First-principles data

Ga2SbP (P-4m2, no. 115) / r2SCAN+rVV10 and r2SCAN / elastic modulus c11: 136 GPa / elastic modulus c12: 22.9 GPa / elastic modulus c13: 48.6 GPa / elastic modulus c33: 113 GPa / elastic modulus c44: 53.2 GPa / elastic modulus c66: 30.8 GPa
barium bismuth aluminum telluride Ba2BiAlTe5 (Cmc21, no. 36) / r2SCAN+rVV10 and r2SCAN / elastic modulus c11: 68.1 GPa / elastic modulus c12: 20.4 GPa / elastic modulus c13: 28.2 GPa / elastic modulus c22: 41.1 GPa / elastic modulus c23: 27.0 GPa / elastic modulus c33: 41.9 GPa
Ga2Se2S (Cc, no. 9) / r2SCAN / elastic modulus c46: -0.8 GPa
C3H4AgN3 (Pna21, no. 33) / r2SCAN+rVV10 and r2SCAN / elastic modulus c44: 5.7 GPa / elastic modulus c55: 5.5 GPa / elastic modulus c66: 9.4 GPa
Zn2VO(PO4)2 (I4cm) / r2SCAN+U and HSE06 / elastic modulus c11: 140 GPa / elastic modulus c12: 76.5 GPa / elastic modulus c13: 46.5 GPa / elastic modulus c33: 110 GPa / elastic modulus c44: 11.8 GPa / elastic modulus c66: 68.3 GPa
ZnMo2O7 (P21) / r2SCAN / elastic modulus c46: -0.8 GPa
FeSb3(PO4)6 (R3, no. 146) / r2SCAN+U and HSE06 / elastic modulus c11: 134 GPa / elastic modulus c12: 19.8 GPa / elastic modulus c13: 53.0 GPa / elastic modulus c33: 117 GPa / elastic modulus c44: 54.3 GPa / elastic modulus c14: -9.3 GPa
Ag2GeS3 (Cmc21, no. 36) / r2SCAN / elastic modulus c44: 12.2 GPa / elastic modulus c55: 14.2 GPa / elastic modulus c66: 13.6 GPa
Ga8SbAs7 (F-43m, no. 216) / r2SCAN / elastic modulus c11: 112 GPa / elastic modulus c12: 48.0 GPa / elastic modulus c44: 57.2 GPa
Bi6TiO8(PO4)2 (C2) / r2SCAN / elastic modulus c11: 94.7 GPa / elastic modulus c12: 26.0 GPa / elastic modulus c13: 38.5 GPa / elastic modulus c22: 153 GPa / elastic modulus c23: 26.7 GPa / elastic modulus c33: 133 GPa
LiFeSiO4 (Pc) / r2SCAN+U and HSE06 / elastic modulus c46: -0.4 GPa
lutetium yttrium oxide LuY7O12 (I212121, no. 24) / r2SCAN / elastic modulus c44: 75.1 GPa / elastic modulus c55: 75.7 GPa / elastic modulus c66: 76.1 GPa
HfV2O6 (Cm) / r2SCAN+U and HSE06 / elastic modulus c11: 316 GPa / elastic modulus c12: 97.8 GPa / elastic modulus c13: 133 GPa / elastic modulus c22: 313 GPa / elastic modulus c23: 111 GPa / elastic modulus c33: 266 GPa
Pr2Be2GeO7 (P-421m) / r2SCAN / elastic modulus c11: 275 GPa / elastic modulus c12: 116 GPa / elastic modulus c13: 96.9 GPa / elastic modulus c33: 249 GPa / elastic modulus c44: 78.2 GPa / elastic modulus c66: 89.9 GPa
Ag3TaSe3S (R3m, no. 160) / r2SCAN+rVV10 and r2SCAN / elastic modulus c11: 35.6 GPa / elastic modulus c12: 15.2 GPa / elastic modulus c13: 20.9 GPa / elastic modulus c33: 35.0 GPa / elastic modulus c44: 15.3 GPa / elastic modulus c14: 6.6 GPa
Ca3Si2O6(OH)2·2H2O (Cc, no. 9) / r2SCAN / elastic modulus c44: 24.9 GPa / elastic modulus c55: 26.9 GPa / elastic modulus c66: 39.1 GPa / elastic modulus c15: 9.2 GPa / elastic modulus c25: 8.6 GPa / elastic modulus c35: 3.1 GPa
tantalum iridium selenide TaIrSe4 (Cm, no. 8) / r2SCAN+rVV10 and r2SCAN / elastic modulus c44: 47.8 GPa / elastic modulus c55: 10.6 GPa / elastic modulus c66: 20.6 GPa / elastic modulus c15: 3.5 GPa / elastic modulus c25: -5.4 GPa / elastic modulus c35: -33.9 GPa
silver bismuth selenide AgBi5Se8 (F-43m, no. 216) / r2SCAN+rVV10 and r2SCAN / elastic modulus c11: 58.1 GPa / elastic modulus c12: 48.3 GPa / elastic modulus c44: 7.8 GPa
K3Nb3O6(BO3)2 (P31m, no. 157) / r2SCAN / elastic modulus c11: 294 GPa / elastic modulus c12: 112 GPa / elastic modulus c13: 66.9 GPa / elastic modulus c33: 143 GPa / elastic modulus c44: 21.8 GPa / elastic modulus c15: -1.3 GPa
lead zirconium titanium oxide Pb4Zr3TiO12 (Cm, no. 8) / r2SCAN / elastic modulus c46: 15.7 GPa
magnesium mercury telluride Mg2HgTe3 (Cc, no. 9) / r2SCAN+rVV10 and r2SCAN / elastic modulus c46: -5.2 GPa
calcium nickel manganese oxide Ca2NiMnO6 (P312, no. 149) / r2SCAN+U and HSE06 / elastic modulus c11: 173 GPa / elastic modulus c12: 86.2 GPa / elastic modulus c13: 62.1 GPa / elastic modulus c33: 323 GPa / elastic modulus c44: 56.3 GPa / elastic modulus c15: 1.0 GPa
mercury beryllium telluride Hg2BeTe3 (Cmc21, no. 36) / r2SCAN+rVV10 and r2SCAN / elastic modulus c44: 16.1 GPa / elastic modulus c55: 15.9 GPa / elastic modulus c66: 18.6 GPa
stannite-type CuZn2InS4 / r2SCAN / elastic modulus c11: 101 GPa / elastic modulus c12: 63.7 GPa / elastic modulus c13: 64.4 GPa / elastic modulus c33: 102 GPa / elastic modulus c44: 45.2 GPa / elastic modulus c66: 42.9 GPa
ScTaCo2Sb2 (Pmn21) / r2SCAN / elastic modulus c44: 79.6 GPa / elastic modulus c55: 78.8 GPa / elastic modulus c66: 103 GPa
RbIO2F2 (Pca21, no. 29) / r2SCAN / elastic modulus c44: 11.9 GPa / elastic modulus c55: 7.2 GPa / elastic modulus c66: 10.3 GPa
SiPN3 (P21, no. 4) / r2SCAN / elastic modulus c46: -6.1 GPa
La3Ga5SiO14 (P3) / r2SCAN / elastic modulus c15: -6.2 GPa
Cd5Se4S (P3m1, no. 156) / r2SCAN+rVV10 and r2SCAN / elastic modulus c11: 75.3 GPa / elastic modulus c12: 48.4 GPa / elastic modulus c13: 41.7 GPa / elastic modulus c33: 85.6 GPa / elastic modulus c44: 12.2 GPa / elastic modulus c14: -0.3 GPa
Bi4Te5S (Cm) / r2SCAN+rVV10 and r2SCAN / elastic modulus c46: 9.4 GPa
strontium calcium hafnium oxide Sr3CaHf4O12 (Pm, no. 6) / r2SCAN / elastic modulus c11: 284 GPa / elastic modulus c12: 99.6 GPa / elastic modulus c13: 119 GPa / elastic modulus c22: 306 GPa / elastic modulus c23: 95.3 GPa / elastic modulus c33: 290 GPa
Ga4SnSb2Se (I-42m) / r2SCAN+rVV10 and r2SCAN / elastic modulus c11: 82.2 GPa / elastic modulus c12: 40.7 GPa / elastic modulus c13: 38.6 GPa / elastic modulus c33: 81.6 GPa / elastic modulus c44: 39.6 GPa / elastic modulus c66: 42.1 GPa